fluorinated m-ZrO2(-111), F areal density 18.0 × 10¹⁴ cm⁻², top Zr atom (originally bonded to already come out onto the surface, 6.4 Å from its site, and has 6 F) carrying 1 H (the surface has 1 F fewer), reconstructed surface, 1.33 nm² cell by r2SCAN+rVV10 (remark: includes a rearrangement of the surface; the surface has many rebuilt forms, and lower ones may exist; the surface is metastable, as it has a lower form) => Bader charge on Zr 2.74 e, Zr atom outward displacement -2.73 Å, shortest bond distance from the Zr atom to the surface 2.02 Å, remaining surface coordination of the Zr atom, ligands excluded 6
hexagonal boron nitride, Zr atom occupying a B lattice site (ZrB) by r2SCAN+rVV10 => Bader charge of the Zr atom in charge state +1 2.30 e, Bader charge of the Zr atom in charge state 0 2.04 e, Bader charge of the Zr atom in charge state -1 1.88 e
β-phase ZrF4(100), top Zr atom (originally bonded to 6 F) carrying 3 OCH3 (the surface has 3 F fewer), surface area of 1.54 nm² per cell by r2SCAN+rVV10 (remark: a state may be metastable) => Bader charge on Zr 2.74 e, Q_Bader(ligands, total) -1.78 e, Zr atom outward displacement 0.06 Å, shortest bond distance from the Zr atom to the surface 2.09 Å, remaining surface coordination of the Zr atom, ligands excluded 3
wurtzite cadmium sulfide, Zr atom occupying a Cd lattice site (ZrCd) by r2SCAN+rVV10 => Bader charge of the Zr atom in charge state +2 2.16 e
fluorinated monoclinic ZrO2(-111), with 18.0 F per nm², top Zr atom (originally bonded to already come out onto the surface, 6.4 Å from its site, and has 6 F) carrying 1 THF, in a rebuilt form of the surface, 1.33 nm² cell by r2SCAN+rVV10 (remark: includes a rearrangement of the surface; the surface has many rebuilt forms, and lower ones may exist; the surface is metastable, as it has a lower form) => Bader charge on Zr 2.83 e, Q_Bader(ligands, total) 0.15 e, Zr atom outward displacement -0.39 Å, shortest bond distance from the Zr atom to the surface 2.08 Å, remaining surface coordination of the Zr atom, ligands excluded 3
hafnon (hafnium silicate), Zr atom occupying a Hf lattice site (ZrHf) by r²SCAN => Bader charge of the Zr atom in charge state 0 2.77 e, Bader charge of the Zr atom in charge state -1 2.32 e
ferroelectric lithium niobate, Zr atom occupying a Li lattice site (ZrLi) by r²SCAN => Bader charge of the Zr atom in charge state +3 2.67 e
alpha-As2Te3 (C2/m), Zr on As's site, on the 4i site with 6 Te neighbours at a mean 2.87 Å by r2SCAN+rVV10 => Bader charge of the Zr atom in charge state +1 1.75 e, Bader charge of the Zr atom in charge state -1 1.68 e
diamond-cubic germanium, Zr on a lattice site (ZrGe) by r²SCAN => Bader charge of the Zr atom in charge state 0 1.48 e
GaAl7N8 (Cm, #8), Zr atom occupying a Ga lattice site (ZrGa), ordered alloy by r²SCAN => Bader charge of the Zr atom in charge state +1 2.31 e
β-phase ZrF4(-111), top Zr atom (originally bonded to 6 F) carrying 1 acac (the surface has 1 F fewer), surface area of 1.80 nm² per cell by r2SCAN+rVV10 => Bader charge on Zr 2.86 e, Q_Bader(ligands, total) -0.54 e, Zr atom outward displacement 0.12 Å, shortest bond distance from the Zr atom to the surface 2.05 Å, remaining surface coordination of the Zr atom, ligands excluded 5
cubic Sc2O3 (Ia-3), Zr on Sc's site, on the 8a site with 6 O neighbours at a mean 2.12 Å by r²SCAN => Bader charge of the Zr atom in charge state +1 2.66 e, Bader charge of the Zr atom in charge state -1 1.99 e
zinc-blende gallium phosphide, Zr atom occupying a Ga lattice site (ZrGa) by r²SCAN => Bader charge of the Zr atom in charge state +1 1.87 e, Bader charge of the Zr atom in charge state 0 1.67 e, Bader charge of the Zr atom in charge state -1 1.49 e
Zr on Mo's site in free-standing monolayer 2H-MoS2 by HSE (remark: such sites, shapes and spins missed their lab check) => Zr Bader charge, charge state -1 1.91 e, spin magnetic moment per supercell, charge state -2 0.0 μ_B, Zr–S bond length to the nearest neighbor (q = -2) 2.50 Å, Zr Bader charge, charge state -2 1.89 e
4H-silicon carbide, Zr atom occupying a Si lattice site (ZrSi), Wyckoff 2a site, 4-fold coordinated by C, mean neighbour distance 1.88 Å by r²SCAN => Bader charge of the Zr atom in charge state 0 2.05 e